{"compound": "cubic diamond (C)", "system": "complex formed by Be on a lattice site and Be on a lattice site, charge +1, spin 1/2, about Cs symmetry, nucleus: C with 4 C at 1.54 Å, 2.45 Å from the atom with the most spin, mean of 2 alike", "method": "DD-PBE0 on HSE06 geometries", "isotropic ¹³C hyperfine coupling a [MHz]": 13.1, "axial ¹³C hyperfine coupling b (A∥ = a + 2b) [MHz]": 4.33, "net spin on the atom (in its Voronoi cell) [electrons]": 0.029}
{"compound": "4H-SiC", "system": "complex formed by a substitutional Mg impurity at the Si site and a substitutional Mg impurity at the Si site, 4H polytype, charge 0, spin 2, on the hexagonal site of Si and the quasi-cubic site of Si, about C1 symmetry, nucleus: C with 2 Si at 1.81 to 1.82 Å and 2 Mg at 2.06 to 2.09 Å, with the most spin", "method": "hybrid DFT (HSE06)", "remark": "a state with opposed spins is lower; the ground state is unsure", "isotropic ¹³C hyperfine coupling a [MHz]": 12.2, "axial ¹³C hyperfine coupling b (A∥ = a + 2b) [MHz]": 12.3, "net spin on the atom (in its Voronoi cell) [electrons]": 0.668, "net s spin on the atom (in its PAW sphere) [electrons]": 0.019, "net p spin on the atom (in its PAW sphere) [electrons]": 0.361}